* amorphous SiO₂ film surface with an areal OH density of 4.1/nm², reaction O-H* + Ti(NMe2)4 → O-Ti(NMe2)3* + HNMe2 (Ti(NMe2)4 = tetrakis(dimethylamido)titanium), simulation cell cross-section 1.45 nm²: r²SCAN+rVV10 (remark: one patch of a glass that a learned potential made; the slab has a lower form) length of the Ti-O bond created by the reaction, measured in the product 1.95 Å